Calculations on ordered Hf0.5Zr0.5CoNiZn in #115 with HSE06 hybrid DFT yield a computed band gap Eg of 0.00 eV.
Calculations on MnFe3Co3 in Fmm2 with DFT (PBEsol) (remark: without LO-TO splitting) yield a highest phonon wavenumber at q = 0 (without LO–TO splitting) of 314 cm^-1.
With r2SCAN meta-GGA, we obtain for AuBiEu in #194 (lattice parameters set to EuCuBi values) a largest local spin magnetic moment μ_spin of 6.550 μ_B.
With DFT (PBEsol), we obtain for Ag3Ga2LaO6 in #12 (+1% [100] uniaxial strain) a V/N of 13.9 Å3/atom.
Calculations on MgAuF5 in P-1 with RPA@r²SCAN (remark: doubtful: it includes the strain energy of another functional's geometry) yield a heat of formation of -2.17 eV atom⁻¹.
Calculations on InN2Zr in #74 with MACE-MPA-0 (machine-learned potential) yield an isotropic shear modulus μ (Hill approximation) of 62.15 GPa, an isotropic Young's modulus in the Voigt–Reuss–Hill (VRH) scheme of 164.1 GPa, a maximum phonon frequency at Γ (simulation cell) of 380.7 cm^-1, a ΔE relative to the P4/mmm configuration of 32.76 meV per atom, an isotropic Poisson ratio (VRH) of 0.320 and a longitudinal sound velocity vl (polycrystalline) of 5.566 km/s.
With MACE-MPA-0 (machine-learned potential), we obtain for Fe4GaHf5 in #123 a heat of formation of -0.32 eV atom⁻¹.
With MACE-MPA-0 (machine-learned potential), we obtain for AgCu2MnSe4 in Aem2 a heat of formation of -0.22 eV atom⁻¹.